Computed values

YMgTa2N4 (Pnnm) was studied in r²SCAN, where its magnetic moment per atom equals 0.00 μB per atom.

Within r²SCAN, Ag2Se (silver(I) selenide) (P21/c) is found to have a magnetic moment per atom of 0.00 μB per atom.

Within r2SCAN+U, ScZrVF9 (P2/m) (remark: the magnetic order is undecided) is found to have a magnetic moment per atom of 0.25 μB per atom.

Within HSE06, LiBe(SO4)F (Cc) is found to have a magnetic moment per atom of 0.00 μB per atom.

Within r²SCAN, MgZn2P2 (Ibca) is found to have a magnetic moment per atom of 0.00 μB per atom.

SiH3I (Cmc21) was studied in r2SCAN+D4, where its magnetic moment per atom equals 0.00 μB per atom.

spinel CoFe2O4 (Fd-3m) was studied in HSE06, where its magnetic moment per atom equals 1.00 μB per atom. Experiment gives it a saturation moment per atom of 0.529 μB (spinel, 0 K).

Within HSE06, HeFe2F6 (Fm-3m) is found to have a magnetic moment per atom of 0.00 μB per atom.

NaSi2BO6 (C2) was studied in r²SCAN, where its magnetic moment per atom equals 0.00 μB per atom.

Within r²SCAN, Y4Co4Ga (C2/m) (remark: the magnetic order is undecided) is found to have a magnetic moment per atom of 0.37 μB per atom.

ScMnP (P4/nmm) was studied in r²SCAN, where its magnetic moment per atom equals 1.00 μB per atom.

Within r²SCAN, FeCu3Sb2 (I-42d) is found to have a magnetic moment per atom of 0.00 μB per atom.

ScBeB (P63/mmc) was studied in r²SCAN, where its magnetic moment per atom equals 0.00 μB per atom.

full-Heusler Sr2AuBi was studied in r²SCAN, where its magnetic moment per atom equals 0.00 μB per atom.

pyrite-type cadmium peroxide was studied in r²SCAN, where its magnetic moment per atom equals 0.00 μB per atom.

MnMoO4 (manganese molybdate) (I41/a) was studied in PBE+U, where its magnetic moment per atom equals 0.00 μB per atom.